Simulation summary

formula & symmetry & case & theory & fractional contribution of the wave-like channel to κ$_{ph}$ at T = 300 K from the BTE using a machine-learning potential (MLP) [%] & relative contribution of four-phonon processes to the scattering of heat-carrying modes at 300 K, from the Boltzmann transport equation with a machine-learned potential [%] & phonon mean free path at 50% cumulative lattice thermal conductivity at 300 K (BTE, machine-learning potential) [nm] & MLIP lattice thermal conductivity in the a direction at 300 K from the phonon BTE [W/(m·K)] & b-axis lattice thermal conductivity at 300 K (machine-learned interatomic potential, phonon BTE) [W/(m·K)] & lattice thermal conductivity κ$_L$ in the c direction at 300 K from the phonon BTE with a machine learning interatomic potential [W/(m·K)] \\
\hline
ZnAlBiTe & R3m & temperature: 300 & Boltzmann equation in PET-MAD, on a structure that the potential relaxed and DFT didn't & 0.37 & 15.6 & 182.8 & 13.05 & 13.05 & 12.39 \\
Mg$_3$In$_2$As$_4$ & P$\bar{3}$m1 & temperature: 300 & Boltzmann equation in PET-MAD, on a structure that the potential relaxed and DFT didn't & 15.01 & 20.3 & 6.9 & 1.71 & 1.71 & 0.57 \\